First-principles data

1. polar orthorhombic (Pca21) Hf0.5Zr0.5O2 with Lu on 6.25% of the cation sites and compensating vacancies on 1.56% of the O sites, stress-free, one quasi-random Hf15Zr15Lu2O63 cell: r2SCAN+rVV10 average Born effective charge of Lu 3.86 e, average Born effective charge of Hf 5.21 e, average Born effective charge of Zr 5.30 e, average Born effective charge of O -2.63 e
2. unsupported 4-cation-layer (010) slab cleaved from ferroelectric o-ZrO2 (Pca21), top and bottom surfaces each losing 2 O per 27 Å² cell and gaining 2 F per O lost, polar direction c: r2SCAN on r2SCAN+rVV10 geometries (remark: not checked against measurements; it may have no barrier to the lower form; only metastable) surface energy σ (mean of both faces, relative to the crystal and free HF and H2O at 0 K) -1.12 J m⁻², excess energy over the bulk monoclinic (P21/c) polymorph and free HF and H2O molecules at 0 K -420.8 meV per cation, E_sub per substitution of 2 F for one O on the pristine slab, using HF and producing H2O (negative when energetically favoured) -2.485 eV, absolute vacuum-level difference between the two surfaces 1.77 eV
3. amorphous mixed oxide of indium, gallium and zinc in the atomic proportions 1:3:6, O atom (neighbours Zn at 1.89 Å (which has 2 O), Zn at 1.97 Å (4 O), Zn at 1.99 Å (4 O), Zn at 2.03 Å (4 O); 3.07 Å from the defect) at an O vacancy holding one H (charge 0; as H on metal; the missing O was bonded to 1 Ga and 3 Zn; nearest metals Zn at 1.8 Å, Ga at 1.9 Å, Zn at 2.2 Å, Zn at 2.7 Å and Zn at 3.5 Å): r²SCAN (remark: not checked against measurements; a learned potential made the glass; it may ionize in a larger cell; this form is never the stable one in HSE06) Fermi contact coupling A_iso of ¹⁷O -49.1 MHz, ¹⁷O HFC tensor principal value of least magnitude -38.9 MHz, principal ¹⁷O HFCC (middle in magnitude) -38.9 MHz, largest-magnitude principal component of the oxygen-17 hyperfine interaction -69.5 MHz
4. gas-phase reaction [Mo(OH)5]2 → 2 Mo(OH)5: a collision-limit estimate on PBE0-D3(BJ) (remark: not checked against measurements; a ground state's spin is unsure; at the collision or kT/h limit) log10 of the upper limit to the high-pressure-limit rate constant (s⁻¹) at 200 °C 13.0, log10 of the upper limit to the high-pressure-limit rate constant (s⁻¹) at 300 °C 13.1